Computed values

HSE06 gives the (010) surface of Cd3S2Se [Fdd2] (12.5 Å film) an EA of 4.18 eV. HSE06 predicts that Sb substituting for Ti in FeB-type TiSi [Pnma] (1 in 16) has a substitutional energy of 5.43 eV. HSE06 gives Mo4RuRh7Co4 [Fmm2] a V/N of 12.9 Å³ per atom. PBEsol gives tetragonal Sc-Zr-Co compound ScZr4Co5 [P4/mmm] a lowest zone-center optical phonon frequency (negative if imaginary) of 48.14 cm-1.